DFT results

compound  symmetry  case  theory  remark  result
monoclinic hafnium(IV) oxide  P2_1/c  iridium replacing hafnium, total magnetic moment 1 μB for q = -2 and 0 μB for q = -3  HSE06  one charge is never the lowest (negative U); such barriers missed their lab check, and real ones can be far lower  Eb,n (classical, CC diagram, q = -2 before capture) 0.08 eV; Marcus activation energy for electron capture by the defect in charge state -2 0.11 eV
β-trisilicon tetranitride  P6_3/m  complex formed by phosphorus replacing silicon and phosphorus replacing silicon, charge -1, spin 1/2, about C1 symmetry, nucleus: P with 4 N at 1.54 to 1.70 Å, part of the defect, 4.57 Å from the atom with the most spin  DD-PBE0 on HSE06 geometries  this charge is never the stable one  Voronoi atomic spin population ρ 0.000 electrons